[optB88-vdW] Sr₂ZnCd₃Al₂Si₂ (C2) (remark: doubtful: it includes the strain energy of another functional's geometry): formation energy = -0.29 eV per atom
[PBEsol] LaIrAs₂ (R3̄m): formation energy = -0.94 eV per atom
[mBEEF] Ta₂WNb₂ (I4mm) (remark: doubtful: it includes the strain energy of another functional's geometry): formation energy = -0.02 eV per atom
[PBEsol] ScPdCu4 (F-43m): formation energy = -0.35 eV per atom
[r²SCAN+SOC] NaHgBiS₄ (I4̄): formation energy = -0.26 eV per atom
[SevenNet-0 (machine-learned potential)] PtAlO₂ (R3̄m): formation energy = -1.93 eV per atom
[PET-OMAD-S (machine-learned potential)] Al₂Te₃ (I4₁md): formation energy = -0.36 eV per atom; vs experiment: Al2Te3 (phase not stated): formation enthalpy -78 kcal/mol, or -0.676 eV/atom (298 K, combustion microbomb calorimetry)
[LDA] Bi₃InS₆ (R3m): formation energy = -0.62 eV per atom
[PBEsol] CsVBr6 (C2/m): formation energy = -1.09 eV per atom
[optB88-vdW] HfCuSn (P6₃mc): formation energy = -0.20 eV per atom
[r²SCAN+rVV10] Ru₂Al₃ (P3̄m1): formation energy = -0.46 eV per atom
[vdW-DF] BaScAgS2Se (Cmcm) (remark: doubtful: it includes the strain energy of another functional's geometry): formation energy = -1.64 eV per atom